First-principles data

Formula  Case  Theory  Remark  net Ru deposition per ALD cycle at 100 °C [atoms/nm²]  net Ru deposition per ALD cycle at 200 °C [atoms/nm²]  net Ru deposition per ALD cycle at 300 °C [atoms/nm²]  net Ru deposition per ALD cycle at 400 °C [atoms/nm²]
thermal ALD of Ru on Ru(0001) from Ru(acac)2(CO)2, then Zn(C2H5)2  doses: 10 Pa for 2 s then 100 Pa for 10 s, with 5 s purges, acac: acetylacetonate  a mean-field microkinetic model on optB88-vdW//rev-vdW-DF2 (worse than guessing on published processes)  this model missed its lab check; the model has no sink for the precursor's carbon, so any that stays limits growth; no growth of Ru, with solid C favoured; that may be false, as this functional puts deposition too far uphill  0.00  0.00  0.00  0.00